Formula  Space group  Case  Functional  E_form [eV atom⁻¹]
tetragonal Pd5SnSi  P4/mmm, tetragonal  -  r2SCAN  -0.61
orthorhombic Pd4GaSi  Pnma, orthorhombic  -  r2SCAN  -0.67
cubic Zr4Zn2S  Fd-3m, cubic  -  r2SCAN  -0.69
monoclinic La5B2  C2/c, monoclinic  nonmagnetic calculation  r2SCAN  0.04